DFT results

Task: estimate the LAK ΔSCF on r2SCAN geometries result for the O atom (of those within 4 Å) whose 1s level changes most at an O vacancy holding one H (charge -1; with two electrons trapped on metals) in low-density amorphous InGaZnO4 (4.75 g/cm³) (remark: not checked against measurements; a learned potential made the glass; some sites may ionize in a larger cell; some sites aren't minima in HSE06; some sites include a lasting rearrangement of the glass; most sites are probably less stable than at charge +1).
Answer: 1σ spread of the O 1s core-level binding-energy shift over 24 sites 0.40 eV